Computed values

compound, case, method, remark, result
"slab model of the orthorhombic Pca21 Hf0.5Zr0.5O2 (101) surface (free-standing, 8 cation layers)", "polar axis c, Hf and Zr in alternate planes, with 5 H2O taken up on each face per 37 Å² cell", PBEsol on r2SCAN+rVV10 geometries, the same calculation in r2SCAN+rVV10 missed its lab check; includes the effect of the field from its faces' net charge, reaction energy per H2O taken up by the bare film (negative if exothermic) -1.191 eV
"slab model of the orthorhombic Pca21 HfO2 (101) surface (free-standing, 8 cation layers)", "polar axis c, at -1.5% biaxial strain, with 1 × (OH⁻ added on the positive face and H⁺ added on the negative face) per 35 Å² cell", HSE06 on r2SCAN+rVV10 geometries, "not checked against measurements; rough, as the bare film leaves this phase", "ΔE_rxn per pair of charges added to the faces (clean-slab reference, H2O consumed, exothermic if negative) -2.566 eV"
a free-standing (001) film of 6 cation layers cut from polar orthorhombic (Pca21) ZrO2, "polar axis c, with 2 H2O taken up on each face per 27 Å² cell, faces named by its polarization as cut", one-shot HSE06 on r2SCAN+rVV10 orbitals and geometries, "the same calculation in r2SCAN+rVV10 missed its lab check; the film left that phase as it relaxed, and what it became depends on the search; rough, as the bare film leaves this phase", reaction energy per H2O taken up by the bare film (negative if exothermic) -1.345 eV